DFT results

[RPBE on r²SCAN geometries] Sn-for-Nb substitution in amorphous Ni60Nb40, site average (remark: not checked against measurements; a learned potential made the glass; only 2 sites gave a value; sites were chosen for an easy hop of the host's atom): vacancy exchange barrier with a neighboring Nb vacancy = 0.41 eV